DFT results

Calculations on the interface between amorphous HfTiO4 and Ge with DFT (r2SCAN) (remark: a learned potential made the glass; this method failed its lab check) yield an insulator density of 6.182 g/cm³ and an insulator's optical permittivity of 4.397.